Simulation summary

* α-cristobalite SiO2(101) surface with 4.9 single silanol groups per nm², band of the Si-O stretch of OH bonded to Hf and Si (one mode per cell) at the reacting site after the step O-HfI3* + NH3 → O-HfI2(NH2)* + HI (earlier: HfI4 binds at O-H and loses I as HI), simulation cell of 1.6 nm²: rev-vdW-DF2 (remark: such values missed their lab check in r2SCAN+rVV10; the product may have lower forms) wave number (harmonic) 797 cm^-1